ωB97M-V/C-PCM//B3LYP-D4 predicts that the aqueous cleavage of the Si-H bond of SiH(GeH3)(OH)-H (a cluster model of SiGe) by HF (3 further explicit waters, etchant at 1 mol/L, associative path) (remark: this method missed its lab check; in ωB97M-V/SMD it lies below a neighboring minimum, so is no barrier from that side) has a Gibbs activation energy ΔG‡ of TS1 measured from the separate reactants (2 H transfers with formation of the Si-F bond, 25 °C) of 61.8 kJ/mol.

RPBE ΔSCF on r2SCAN+rVV10 geometries predicts that an F atom (bonded to S; one of 2 alike) of intact adsorbed SF4 on O-precovered Ru(0001) (0.25 ML, hcp sites, 2×2) (coverage 0.99 × 10¹⁴ cm⁻²) (remark: its lab check passed, but had no case like this; at best metastable, as a reacted form is lower; a bond of the surface opens) has a F 1s binding energy (referenced to the Fermi level, calibrated to one measured line) of 684.76 eV.

RPBE//r2SCAN+rVV10 predicts that the etch step (*Si)3CH + O(g) → (*Si)3C• + OH(g) (O• taking H) on fully H-passivated 4H-SiC(000-1) surface, with one H bonded to every outermost C atom (periodic surface cell, 0.98 nm² in area) (remark: not checked against measurements; on the hexagonally stacked one of this polytype's two terraces; the gas has taken charge in one state, which semilocal DFT tends to put too low) has a binding energy of the reactant on the surface before reaction (negative if bound) of -0.37 eV.

DD-RSH-CAM gives strontium at the aluminum position (Sr_{Al}) in Al2SbAs (P-4m2, No. 115) (atomically ordered alloy) a shortest Sr–As bond length, q = +1 of 2.95 angstrom, a displacement of Sr from the lattice site in charge state +1 of 0.69 angstrom, a shortest Sr–As bond length, q = 0 of 2.87 angstrom, a displacement of Sr from the lattice site in charge state 0 of 0.88 angstrom, a shortest Sr–As bond length, q = -1 of 2.89 angstrom and a displacement of Sr from the lattice site in charge state -1 of 0.66 angstrom.

rev-vdW-DF2 on r2SCAN+rVV10 geometries gives the reaction S-S + NH3 → S-NH2 + H-S of one molecule with one S-S bond in GeS2 in the amorphous state (at one typical 2.06 Å bond, attacked S bonded to 1 S and 1 Ge, leaving S bonded to 1 S and 1 Ge at 94° to the bond) (remark: barely checked against measurements; a learned potential made the glass; other bonds change too; probably about 0.2 eV too low, to judge by coupled cluster on molecules; the highest of 2 saddles; includes the molecule's move from another atom, where it may react more easily) an activation energy relative to the molecule's lowest-energy state next to the bond of 2.06 eV.

harmonic transition-state theory on optB88-vdW//rev-vdW-DF2 gives N2O* → NO* + N* on Rh(111) precovered with 3.0 CH2CHCH2/nm² (slab area 1.01 × 10⁻¹⁴ cm² per cell) (remark: the same calculation in rev-vdW-DF2 missed its lab check on clean surfaces' barriers) a decadic logarithm of the forward rate coefficient in s⁻¹ at 200 °C of 9.6, a decadic logarithm of the forward rate coefficient in s⁻¹ at 300 °C of 10.1, a decadic logarithm of the forward rate coefficient in s⁻¹ at 400 °C of 10.4, a log10(k_rev/s⁻¹) at 300 °C, per site at unit coverages of -4.2 and a log10 of the unblocked reaction probability per gas-surface encounter at 300 °C (no blocking by the layer) of -0.1.

LC-ωPBE-D3(BJ)/SMD//B3LYP-D4 predicts that H3PO4-induced splitting of SiF3-OSiH3 (SiO2 model cluster) at its Si–O bond under aqueous conditions (4 additional explicit H₂O, etchant at 1 mol L⁻¹, associative reaction path) (remark: this method missed its lab check) has an activation free energy at 25 °C (largest rise from the reactants or any earlier minimum) of 39.4 kJ/mol and a common logarithm of the transition-state theory (TST) rate per bond per second in 1 molar etchant at 25 °C of 5.9.

rev-vdW-DF2 predicts that Al substituted for one N atom 2.1 Å below the TiN(100) surface (remark: this method missed its lab check on pure metals; metastable, as a structure with a displaced host atom lies over 1 eV lower; reference state: run without spin, though it may be magnetic) has a segregation energy relative to the equivalent site 4.3 Å below the surface (negative if this site is favored) of -0.44 eV.

ωB97X-D3(BJ) predicts that the BH2CH3 + H2 → BH3 + CH4 protolysis transition state in the gas phase (singlet PES) has a r(B–C) for the bond being broken of 1.77 angstrom, a breaking-bond B-C MBO of 0.70, a H···H distance (breaking bond) of 1.11 angstrom, a Mayer bond order for the hydrogen–hydrogen bond being cleaved of 0.34, an incipient B–H bond distance of 1.28 angstrom and a Mayer bond index for the forming B-H bond of 0.57.

rev-vdW-DF2 gives an ordered monolayer of the carboxylic acid C12H24O3 (R-COOH → RCOO* + ½ H2, R = 11-hydroxyundecyl) on (111) face of bare silver (4.63 molecules per square nanometre, with 1 in the computational cell) (remark: this kind of calculation missed its lab check) a height of the monolayer's topmost atom above that of the uncoated surface, excluding hydrogen atoms of 14.4 angstrom.

PBEsol + Landauer transport predicts that the Σ7 (321) symmetric tilt boundary about [-111] in CsCl-type RuAl with nickel in place of aluminum (solute coverage 1.0 atoms/nm²) (remark: the same calculation in r2SCAN missed its lab check on pure metals' clean boundaries; may not be converged) has an excess specific resistance relative to the clean boundary of 0.040 fΩ m², an AR of 1.11 fΩ m², an electron reflection coefficient R (mean) of 60.3 % and a G/A (Landauer) of 0.5432 ×10¹⁵ S/m².

r2SCAN+rVV10 gives a W vacancy near the interface of amorphous Al2O3 on monolayer WSe2 (3.2 Å into the monolayer WSe2 from interface 2, at a site bonded to 6 Se) (remark: one site in one model; shallow levels aren't counted; includes a wider rearrangement of the stack; the carrier is trapped on other atoms nearby; a broken-symmetry spin state) a stable charge state with the Fermi level at the VBM of monolayer WSe2 of 0.00 e and a stable charge state with the Fermi level at the conduction band minimum of monolayer WSe2 of -3 e.

HSE06 predicts that vanadium (V, which isn't a vacancy) on Al's site in α-Al2O3 (R-3c) (in its lowest form at each charge) (remark: the supercell may bias an open shell's anisotropy; not checked against measurements) has a lowest principal elastic dipole moment at charge +1 and E_F = E_v (positive sign: defect expands the lattice) of 0.5 eV, an intermediate principal component of the defect elastic dipole in charge state +1, Fermi energy at the valence-band maximum, positive for a defect that expands the host of 3.3 eV and a highest elastic dipole principal value for the defect with charge +1, Fermi level at the top of the valence band (expansion positive) of 10.3 eV.

r2SCAN predicts that the 99 O atoms in a-InGaZnO (In:Ga:Zn = 1:2:1) (undefected host, quenched structure no. 6) (remark: such values missed their lab check; a learned potential made the glass) has a site-averaged absolute value of C_Q for ¹⁷O (all O sites) of 4.35 MHz, a mean abs(C_Q) of ¹⁷O (71 sites, O–metal CN = 3) of 4.99 MHz and a mean abs(C_Q) of ¹⁷O (28 sites, O–metal CN = 4) of 2.74 MHz.

r2SCAN-D4//ωB97X-D3(BJ) predicts that the pre-reactive complex for the protonolysis reaction Ti(OH)2I2 + H2O → Ti(OH)3I + HI in the gas phase (singlet state) (remark: not checked against measurements) has a ΔH(298 K) relative to separated reactants of -42.4 kJ/mol.

r2SCAN+rVV10 predicts that tetragonal (P42/nmc) Hf0.5Zr0.5O2 with Ga on 12.5% of the cation sites and compensating vacancies on 3.12% of the O sites (clamped to the polar phase's (001) plane at -2% biaxial strain, in its own lowest orientation, one quasi-random Hf14Zr14Ga4O62 cell) (remark: the tetragonal cell is distorted, and is tetragonal only on average) has a mean Bader net atomic charge on gallium of 1.99 e.